Computed values

Crystal & Space group & Case & Method & Remark & Result \\
\hline
Ru5GeSi2 & P2/m & -1% biaxial strain in the (100) plane & RPBE & doubtful: the average over energy may be far from the value at the Fermi level itself, and can even change the other way & density of electronic states g(E) within roughly 0.4 eV on either side of the Fermi level 0.760 states/eV per atom \\
Zr$_3$WMo$_2$N$_6$ & P3m1 & - & DFT (PBEsol) & - & density of electronic states g(E) within roughly 0.4 eV on either side of the Fermi level 0.444 states/eV per atom \\
TaNbRu2 & P4mm & +4.5% biaxial strain in the (110) plane, other dimensions held & DFT (PBEsol) & - & density of electronic states g(E) within roughly 0.4 eV on either side of the Fermi level 0.826 states/eV per atom; energy relative to the unstrained structure 94.25 meV per atom; mean biaxial stress (tension positive) 19.37 GPa \\
WVO$_4$ & P2$_1$/c & spins ferromagnetic & DFT (r2SCAN) & - & density of electronic states g(E) within roughly 0.4 eV on either side of the Fermi level 0.332 states/eV per atom; spin polarization ratio near the Fermi energy 51.83 %; maximum spin magnetic moment on a single atom 1.975 μB \\
RuCo$_3$Si$_8$ & C2/m & at 20 GPa & DFT (PBE) & - & density of electronic states g(E) within roughly 0.4 eV on either side of the Fermi level 0.369 states/eV per atom \\
Sr$_2$RuO$_4$ (SRO214) & Fmmm & on the lattice of Ca2RuO4 & DFT (PBE) & doubtful: the cell's symmetry or starting geometry may have kept it from a lower structure & density of electronic states g(E) within roughly 0.4 eV on either side of the Fermi level 0.375 states/eV per atom \\
HfZrTi$_2$W$_8$ & P3m1 & -2.4% biaxial strain in the (0001) plane & DFT (PBEsol) & - & density of electronic states g(E) within roughly 0.4 eV on either side of the Fermi level 0.609 states/eV per atom \\
TiMo2Ni9 & R3m & +1% uniaxial strain along [0001] & DFT (PBE) & - & density of electronic states g(E) within roughly 0.4 eV on either side of the Fermi level 0.851 states/eV per atom \\
Li$_8$IrO$_6$ & R-3 & at 2.5 GPa & DFT (r2SCAN) & - & density of electronic states g(E) within roughly 0.4 eV on either side of the Fermi level 0.247 states/eV per atom; spin polarization ratio near the Fermi energy -54.00 %; maximum spin magnetic moment on a single atom 0.675 μB \\
Bi3TiAl2O9 & P4/mmm & at 8 GPa & DFT (LDA) & - & density of electronic states g(E) within roughly 0.4 eV on either side of the Fermi level 0.182 states/eV per atom \\
WMoN2 & Pnnm & - & DFT (PBE) & doubtful: the cells may differ in a second way, such as a distortion that only some of them made, so their differences needn't come from the stated change & density of electronic states g(E) within roughly 0.4 eV on either side of the Fermi level 0.450 states/eV per atom; total energy with respect to the Cm-ordered phase 12.55 meV per atom \\
ReMo$_{3}$S$_{8}$ & Imm2 & applied [001]–[010] shear of +3.6% & PBE+D3(BJ) & - & density of electronic states g(E) within roughly 0.4 eV on either side of the Fermi level 0.241 states/eV per atom; energy relative to the unstrained structure 1.469 meV per atom; shear component of the stress tensor 0.730 GPa \\
Ta5NbC6 & Pmmm & -1.5% biaxial strain in the (001) plane & DFT (PBEsol) & doubtful & density of electronic states g(E) within roughly 0.4 eV on either side of the Fermi level 0.306 states/eV per atom \\
GeSi$_3$C$_3$Sn & P3m1 & at 3 GPa & WC & - & density of electronic states g(E) within roughly 0.4 eV on either side of the Fermi level 0.160 states/eV per atom \\
WMoS$_4$ & Pm & +1.2% biaxial strain in the (001) plane & PBE+D3(BJ) & - & density of electronic states g(E) within roughly 0.4 eV on either side of the Fermi level 0.316 states/eV per atom; energy relative to the unstrained structure 3.281 meV per atom; mean biaxial stress (tension positive) 2.312 GPa \\
GeSi$_5$C$_5$Sn & Pm & - & DFT (LDA) & - & density of electronic states g(E) within roughly 0.4 eV on either side of the Fermi level 0.113 states/eV per atom \\
FeRu & Fd-3m & - & DFT (PBEsol) & not the ground state & density of electronic states g(E) within roughly 0.4 eV on either side of the Fermi level 1.304 states/eV per atom; spin polarization ratio near the Fermi energy -2.96 %; maximum spin magnetic moment on a single atom 1.681 μB; total energy with respect to the R-3m-ordered phase 0.749 meV per atom; ω$_{max}$(Γ) of the simulation cell 248.1 cm-1 \\
TaTe$_2$ (tantalum(IV) telluride) & Pnma & - & PBE+D3(BJ) & - & density of electronic states g(E) within roughly 0.4 eV on either side of the Fermi level 0.487 states/eV per atom \\
BaCuF$_4$ & Cmc2$_1$ & +1% uniaxial strain along [100] & DFT (r2SCAN) & - & density of electronic states g(E) within roughly 0.4 eV on either side of the Fermi level 0.316 states/eV per atom \\
NbW$_3$S$_8$ & P-6m2 & -2% biaxial strain in the (0001) plane & GFN1-xTB (tight binding) & - & density of electronic states g(E) within roughly 0.4 eV on either side of the Fermi level 0.262 states/eV per atom; energy relative to the unstrained structure 9.180 meV per atom; mean biaxial stress (tension positive) -4.613 GPa \\
TiVS$_2$Se$_2$ & P3m1 & - & PBE+D3(BJ) & - & density of electronic states g(E) within roughly 0.4 eV on either side of the Fermi level 0.460 states/eV per atom; spin polarization ratio near the Fermi energy -11.57 %; maximum spin magnetic moment on a single atom 0.828 μB \\
WMoSi$_4$ & Cmme & -2% biaxial strain in the (010) plane & DFT (PBEsol) & - & density of electronic states g(E) within roughly 0.4 eV on either side of the Fermi level 0.128 states/eV per atom; energy relative to the unstrained structure 17.85 meV per atom; mean biaxial stress (tension positive) -10.99 GPa \\
Hf$_4$C$_3$Si & P6$_3$/mmc & - & revPBE & doubtful & density of electronic states g(E) within roughly 0.4 eV on either side of the Fermi level 0.196 states/eV per atom \\
TaWMo$_2$Se$_8$ & Cm & +2.25% uniaxial strain along [001], other dimensions held & PBE+D3(BJ) & doubtful & density of electronic states g(E) within roughly 0.4 eV on either side of the Fermi level 0.266 states/eV per atom \\
Co (cobalt metal) & Fm-3m & no spin & WC & - & density of electronic states g(E) within roughly 0.4 eV on either side of the Fermi level 2.128 states/eV per atom \\
WRuN$_2$ & P3m1 & - & revPBE & - & density of electronic states g(E) within roughly 0.4 eV on either side of the Fermi level 0.533 states/eV per atom \\
W$_2$TiVO$_8$ & Pmmm & +1.8% shear strain between [010] and [001] & DFT (PBE) & - & density of electronic states g(E) within roughly 0.4 eV on either side of the Fermi level 0.646 states/eV per atom; energy relative to the unstrained structure 2.974 meV per atom \\
Ga$_7$AlN$_3$As$_5$ & Cm & - & DFT (PBEsol) & - & density of electronic states g(E) within roughly 0.4 eV on either side of the Fermi level 0.115 states/eV per atom \\
Ti$_5$CoSb$_2$ & I4/mcm & - & DFT (PBE) & - & density of electronic states g(E) within roughly 0.4 eV on either side of the Fermi level 1.277 states/eV per atom \\
NbTi$_3$O$_8$ & Immm & -0.5% biaxial strain in the (001) plane & DFT (PBE) & doubtful: the average over energy may be far from the value at the Fermi level itself, and can even change the other way & density of electronic states g(E) within roughly 0.4 eV on either side of the Fermi level 0.351 states/eV per atom \\
ZrNbN$_2$ & Pmma & - & rev-vdW-DF2 & - & density of electronic states g(E) within roughly 0.4 eV on either side of the Fermi level 0.410 states/eV per atom \\
ZnNi2O4 & Imma & on the lattice of ZnV2O4 & DFT (PBEsol) & - & density of electronic states g(E) within roughly 0.4 eV on either side of the Fermi level 0.611 states/eV per atom; maximum spin magnetic moment on a single atom 0.726 μB \\